Within PBEsol with a finer k-mesh on r2SCAN+rVV10 geometries, a shorted capacitor of polar (Pca21) Hf0.5Zr0.5O2 (001) between Mo(110) electrodes (8 cation planes thick, ordered alloy, bcc Mo strained to fit the film, abrupt single-domain model, polarization counted from cubic fluorite, with 1/2 N added for each outermost cation at its top interface, at the top electrode) (remark: the same calculation in r2SCAN+rVV10 missed its lab check; includes any change in the interface's bonding) is found to have an electron barrier change ΔΦn upon polarization switching (away from the electrode minus toward it) of -0.11 eV.
a shorted capacitor of polar (Pca21) ZrO2 (001) between NiAl(110) electrodes (8 cation planes thick, CsCl-type NiAl strained to fit the film, abrupt single-domain model, polarization counted from cubic fluorite) was studied in r2SCAN+rVV10 (remark: this method missed its lab check; the electrode is strained by up to 7.8%; an electrode reconstructed; includes any change in the interface's bonding), where its electron barrier change ΔΦn upon polarization switching (away from the electrode minus toward it) equals 0.41 eV, its change in electron barrier height on polarisation reversal (away from the electrode minus towards it, rescaled to a thick film) equals 0.43 eV and its effective screening length of the electrodes equals 0.035 Å.
Within r2SCAN+rVV10, a shorted metal-ferroelectric-metal structure of Pca2_1 Hf0.5Zr0.5O2(111) with Ru(0001) as top and bottom electrodes (6 cation planes thick, ordered alloy, hcp Ru strained to fit the film, abrupt single-domain model, polarization counted from cubic fluorite, with 1 O added for each outermost cation at its top interface, at the bottom electrode) (remark: this method missed its lab check; includes any change in the interface's bonding) is found to have an electron barrier change ΔΦn upon polarization switching (away from the electrode minus toward it) of -0.18 eV, a change in electron barrier height on polarisation reversal (away from the electrode minus towards it, rescaled to a thick film) of -0.18 eV and an effective screening length of the electrodes of -0.025 Å.
a (001)-oriented ferroelectric Hf0.5Zr0.5O2 film (Pca2_1) sandwiched between short-circuited NbN(001) electrodes (single-domain ordered-alloy slab with 8 cation planes, rock-salt-structured NbN strained to match it, abrupt contacts, P = 0 for cubic fluorite) was studied in LDA on r2SCAN+rVV10 geometries (remark: the same calculation in r2SCAN+rVV10 missed its lab check; the electrode is strained by up to 6.6%; includes any change in the interface's bonding), where its electron barrier change ΔΦn upon polarization switching (away from the electrode minus toward it) equals 0.73 eV.
Within RPBE on r2SCAN+rVV10 geometries, a short-circuited Cu(111)/ZrO2(111)/Cu(111) capacitor with the film in the ferroelectric Pca2_1 phase (6 cation monolayers, single-domain state, abrupt contacts to face-centred cubic Cu strained onto the film, P defined relative to centrosymmetric cubic fluorite) (remark: the same calculation in r2SCAN+rVV10 missed its lab check; the electrode is strained by up to 5.3%; includes any change in the interface's bonding) is found to have an electron barrier change ΔΦn upon polarization switching (away from the electrode minus toward it) of 0.13 eV.
a shorted capacitor of polar (Pca21) Hf0.5Zr0.5O2 (001) between W(110) electrodes (8 cation planes thick, ordered alloy, bcc W strained to fit the film, abrupt single-domain model, polarization counted from cubic fluorite, with W in place of all the outermost cations and 1 O added for each outermost cation at its top interface, at the top electrode) was studied in r2SCAN+rVV10 (remark: this method missed its lab check; includes any change in the interface's bonding), where its electron barrier change ΔΦn upon polarization switching (away from the electrode minus toward it) equals 0.89 eV, its change in electron barrier height on polarisation reversal (away from the electrode minus towards it, rescaled to a thick film) equals 0.94 eV and its effective screening length of the electrodes equals 0.076 Å.
Within RPBE on r2SCAN+rVV10 geometries, a short-circuited NbN(111)/Al0.67Sc0.33N(0001)/NbN(111) capacitor with a wurtzite film and Nb-terminated electrodes (8 cation layers thick, ordered alloy with minority cations in zigzag chains, rock-salt NbN strained to match the film, abrupt interfaces, single domain) (remark: the same calculation in r2SCAN+rVV10 missed its lab check; the electrode is strained by up to 5.0%; a band edge may be pinned at the Fermi level; includes any change in the interface's bonding) is found to have an electron barrier change ΔΦn upon polarization switching (away from the electrode minus toward it) of 0.59 eV.
a w-AlN(0001) capacitor with SrO-terminated SrRuO3(001) electrodes under short-circuit boundary conditions (monodomain film of 8 cation layers, SrRuO3 in the cubic perovskite structure strained to match it, abrupt interfaces) was studied in LDA on r2SCAN+rVV10 geometries (remark: the same calculation in r2SCAN+rVV10 missed its lab check; an electrode reconstructed; carriers spilled into the film in r2SCAN+rVV10, so barriers and fields reflect a pinned band edge, not the interface; includes any change in the interface's bonding), where its electron barrier change ΔΦn upon polarization switching (away from the electrode minus toward it) equals 4.52 eV.
Within PBEsol on r2SCAN+rVV10 geometries, a shorted capacitor of tetragonal (P4mm) PbTiO3 (001) between Pt(001) electrodes (17 cation planes thick, ending in TiO2, fcc Pt strained to fit the film, abrupt single-domain model, with Nb in place of all the outermost cations at its top interface, at the bottom electrode) (remark: the same calculation in r2SCAN+rVV10 missed its lab check; a band edge may be pinned at the Fermi level; includes any change in the interface's bonding) is found to have an electron barrier change ΔΦn upon polarization switching (away from the electrode minus toward it) of 0.34 eV.
Within TASK on r2SCAN+rVV10 geometries, a (001)-oriented SrRuO3/P4mm-BaTiO3/SrRuO3 heterostructure with RuO2-terminated electrodes under short-circuit boundary conditions (25 cation planes with BaO outermost, SrRuO3 (Pm-3m perovskite) strained to the film's in-plane cell, sharp-interface monodomain model) (remark: the same calculation in r2SCAN+rVV10 missed its lab check; sensitive to spin; a band edge is near the Fermi level in r2SCAN+rVV10, so carriers may spill into the film; includes any change in the interface's bonding) is found to have an electron barrier change ΔΦn upon polarization switching (away from the electrode minus toward it) of 1.02 eV.
an MFM capacitor of tetragonal (P4mm) BaTiO3 (001) with its Ru-terminated RuAl(001) top and bottom electrodes shorted (16 cation planes thick, ending in TiO2 below and BaO above, CsCl-type RuAl strained to fit the film, abrupt single-domain model, at the top electrode) was studied in PBEsol on r2SCAN+rVV10 geometries (remark: the same calculation in r2SCAN+rVV10 missed its lab check; the electrode is strained by up to 5.9%; carriers spilled into the film in r2SCAN+rVV10, so barriers and fields reflect a pinned band edge, not the interface; includes any change in the interface's bonding), where its electron barrier change ΔΦn upon polarization switching (away from the electrode minus toward it) equals 0.04 eV.
a wurtzite Al0.86Sc0.14N(0001) capacitor with short-circuited Mo(111) electrodes (8-cation-layer monodomain film, minority cations ordered in zigzag chains, sharp interfaces, bcc Mo electrodes strained to the film lattice) was studied in PBEsol with a finer k-mesh on r2SCAN+rVV10 geometries (remark: the same calculation in r2SCAN+rVV10 missed its lab check; the electrode is strained by up to 5.8%; includes any change in the interface's bonding), where its electron barrier change ΔΦn upon polarization switching (away from the electrode minus toward it) equals 0.25 eV.
a shorted metal-ferroelectric-metal structure of Pca2_1 ZrO2(001) with Ru(0001) as top and bottom electrodes (8 cation layers thick, hcp Ru strained to match the film, abrupt interfaces, single domain, polarization relative to cubic fluorite) was studied in PBEsol on r2SCAN+rVV10 geometries (remark: the same calculation in r2SCAN+rVV10 missed its lab check; the electrode is strained by up to 5.5%; includes any change in the interface's bonding), where its electron barrier change ΔΦn upon polarization switching (away from the electrode minus toward it) equals -0.17 eV.
a wurtzite AlN(0001) capacitor with short-circuited Al(111) electrodes (8-cation-layer film, fcc Al electrodes strained to the film's lattice, monodomain, sharp interfaces) was studied in LDA on r2SCAN+rVV10 geometries (remark: the same calculation in r2SCAN+rVV10 missed its lab check; an electrode reconstructed; includes any change in the interface's bonding), where its electron barrier change ΔΦn upon polarization switching (away from the electrode minus toward it) equals -0.06 eV.
Within LDA on r2SCAN+rVV10 geometries, a shorted capacitor of wurtzite Al0.67Sc0.33N (0001) between V(001) electrodes (8 cation planes thick, ordered alloy with zigzag chains of the rarer cation, bcc V strained to fit the film, single domain) (remark: the same calculation in r2SCAN+rVV10 missed its lab check; the electrode is strained by up to 5.4%; an interface reacted; a band edge is near the Fermi level in r2SCAN+rVV10, so carriers may spill into the film; includes any change in the interface's bonding) is found to have an electron barrier change ΔΦn upon polarization switching (away from the electrode minus toward it) of 0.73 eV.
Within PBEsol with a finer k-mesh on r2SCAN+rVV10 geometries, a shorted ferroelectric capacitor whose RuO2(101) electrodes meet the P4mm PbZr0.5Ti0.5O3(001) film with their O planes (11 cation planes thick, ending in PbO, ordered alloy, rutile RuO2 strained to fit the film, single domain) (remark: the same calculation in r2SCAN+rVV10 missed its lab check; the electrode is strained by up to 5.5%; an interface reacted; includes any change in the interface's bonding) is found to have an electron barrier change ΔΦn upon polarization switching (away from the electrode minus toward it) of 0.74 eV.